Computed values

Compound	Space group	Case	Functional	Remark	Result	lab value
(110) SrHg surface	Pm3̄m, cubic	14.2 Å thick film	PBEsol	doubtful	density of states within about 0.2 eV of the Fermi level 0.714 states/eV per atom	-
InGaS₃	R32, rhombohedral	-	PBE	-	shear modulus (Hill average) 25.55 GPa; Young's modulus (Hill average) 69.20 GPa; elastic constant C11 126.6 GPa; elastic constant C12 72.61 GPa; elastic constant C13 48.36 GPa	-
(112̄0) ferroelectric lithium niobate surface	-	5.2 Å thick film	HSE06@PBE	-	calculated smallest direct gap 5.311 eV	bulk LiNbO3 (R3c): smallest direct gap = 3.9 eV (single crystal, 298 K, direct transition)
Ta₂WSi₆	-	(001)-cut slab, ~13 Å thick ({0001} of the parent hexagonal lattice)	revPBE	-	density of states within about 0.2 eV of the Fermi level 0.571 states/eV per atom	-